Calculated properties

Calculations on Tl$_2$UO$_2$F$_4$ [C2/m] with DFT-HSE06 yield a computed energy band gap of 4.0 eV. With DFT-r2SCAN, we obtain for HfZr$_2$TaN [P4/mmm] a 5d-projected electron count per Hf site in the occupied bands of 2.8, a Hf 5d-band center vs. E$_F$ (occupied states) of -2.12 eV, a 4d-projected electron count per Zr site in the occupied bands of 2.9, a Zr 4d-band center vs. E$_F$ (occupied states) of -1.97 eV, a 5d-projected electron count per Ta site in the occupied bands of 3.9 and a Ta 5d-band center vs. E$_F$ (occupied states) of -1.24 eV. With DFT-r2SCAN, we obtain for Na$_2$Mn$_2$GeS$_6$ [C2/m] an effective mass of electrons of 3.20 m_0. Calculations on CsLiUF$_8$ [I-4] with DFT-r2SCAN yield a computed E$_g$^dir of 3.18 eV and a computed E$_g$^SOC of 2.73 eV.